formula  system  method  remark  LTC at 300 K with the defect modelled solely by its mass difference ΔM [W/(m·K)]
3C-silicon carbide  arsenic on the carbon site (As(C)), +1 charge state, 1 × 10²⁰ defects per cm³, excluding phonon scattering by free carriers  HSE06 (partly with r2SCAN force constants) + T-matrix and Boltzmann transport  the same calculation in r2SCAN missed its lab check on dopants that give free carriers; may not be converged in the phonon mesh  242